DFT results

## TiPdAs (No. 62)
r2SCAN results
first-neighbor distance r(Pd–As): 2.46 Å
first-neighbor distance r(Ti–As): 2.62 Å

## C4H6BCrF5N2 (C2/c)
r2SCAN+rVV10 results
first-neighbor distance r(C–H): 1.09 Å
first-neighbor distance r(C–N): 1.15 Å
first-neighbor distance r(B–F): 1.39 Å
first-neighbor distance r(Cr–F): 1.95 Å

## La$_{2}$Pd$_{4}$InSb$_{3}$ (No. 115)
r2SCAN results
first-neighbor distance r(Pd–Sb): 2.60 Å
first-neighbor distance r(Pd–In): 2.70 Å
first-neighbor distance r(La–Sb): 3.42 Å

## InTa$_{2}$F$_{11}$ (No. 72)
r2SCAN results
first-neighbor distance r(Ta–F): 1.89 Å
first-neighbor distance r(In–F): 2.73 Å

## Ti$_{2}$Ta$_{2}$Nb$_{5}$ (No. 2)
r2SCAN results
minimum Nb–Nb interatomic distance: 2.77 Å
first-neighbor distance r(Ti–Nb): 2.80 Å
first-neighbor distance r(Ta–Nb): 2.82 Å

## C$_{13}$H$_{21}$NaO$_{4}$ (No. 1)
r2SCAN+rVV10 results
first-neighbor distance r(H–O): 0.98 Å
first-neighbor distance r(H–C): 1.08 Å
first-neighbor distance r(C–O): 1.25 Å
minimum C–C interatomic distance: 1.39 Å
first-neighbor distance r(Na–O): 2.28 Å

## Sr2NiO3F (I4mm)
r2SCAN+U results
first-neighbor distance r(Ni–O): 1.91 Å
first-neighbor distance r(Sr–F): 2.46 Å
first-neighbor distance r(Sr–O): 2.52 Å

## NiIrSi (No. 62)
r2SCAN results
first-neighbor distance r(Ni–Si): 2.38 Å
first-neighbor distance r(Ir–Si): 2.40 Å

## CaAg$_{6}$Ge$_{2}$ (No. 123)
r2SCAN results
minimum Ge–Ge interatomic distance: 2.41 Å
first-neighbor distance r(Ag–Ge): 2.63 Å
minimum Ag–Ag interatomic distance: 2.89 Å
first-neighbor distance r(Ca–Ge): 3.27 Å

## RbCe$_{2}$S$_{4}$ (No. 62)
r2SCAN+rVV10 results
first-neighbor distance r(Ce–S): 2.75 Å
first-neighbor distance r(Rb–S): 3.34 Å

## RbSbO(OH)$_{4}$ (No. 2)
r2SCAN results
first-neighbor distance r(O–H): 0.97 Å
first-neighbor distance r(Sb–O): 1.97 Å
first-neighbor distance r(Rb–O): 2.94 Å

## CeCd$_{3}$P$_{3}$ (No. 194)
r2SCAN results
first-neighbor distance r(Cd–P): 2.48 Å
first-neighbor distance r(Ce–P): 2.98 Å